According to r2SCAN+rVV10, zinc- and silicon-codoped wurtzite AlN, with 8.33% and 8.33% of cation sites occupied, respectively ((0001) film, εxx = εyy = +2%, single SQS cell (Al₄₀Zn₄Si₄N₄₈)) has a mean basal-plane Born effective charge of Al (⊥ c) of 2.57 e, an average Born effective charge of Al, ∥ c of 2.73 e, a mean basal-plane Born effective charge of Zn (⊥ c) of 1.79 e, an average Born effective charge of Zn, ∥ c of 1.91 e, a mean basal-plane Born effective charge of Si (⊥ c) of 3.08 e and an average Born effective charge of Si, ∥ c of 3.35 e.

At the r2SCAN+rVV10 level, B-doped wurtzite Al₀.₆₇Sc₀.₃₃N with B on 8.33% of cation sites ((0001) film, εxx = εyy = +1%, single SQS cell (Al₂₈Sc₁₆B₄N₄₈)) shows a mean basal-plane Born effective charge of Al (⊥ c) of 2.65 e, an average Born effective charge of Al, ∥ c of 2.79 e, a mean basal-plane Born effective charge of Sc (⊥ c) of 3.10 e, an average Born effective charge of Sc, ∥ c of 3.41 e, a mean basal-plane Born effective charge of B (⊥ c) of 2.37 e and an average Born effective charge of B, ∥ c of 2.48 e.

At the r2SCAN+rVV10 level, strontium- and zirconium-codoped wurtzite AlN, with 4.17% and 4.17% of cation sites occupied, respectively (σ = 0, single SQS configuration, Al₄₄Sr₂Zr₂N₄₈) shows a mean basal-plane Born effective charge of Al (⊥ c) of 2.56 e, an average Born effective charge of Al, ∥ c of 2.72 e, a mean basal-plane Born effective charge of Sr (⊥ c) of 2.33 e, an average Born effective charge of Sr, ∥ c of 2.30 e, a mean basal-plane Born effective charge of Zr (⊥ c) of 3.79 e and an average Born effective charge of Zr, ∥ c of 4.23 e.

At the r2SCAN+rVV10 level, tetragonal (P42/nmc) ZrO2 with Al on 6.25% of the cation sites, compensating vacancies on 1.56% of the O sites and uncompensated vacancies on 3.12% of the O sites (stress-free, one quasi-random Zr30Al2O61 cell) shows a mean Born charge of aluminum of 3.28 e, a mean Born charge of zirconium of 5.27 e and a mean Born charge of oxygen of -2.70 e.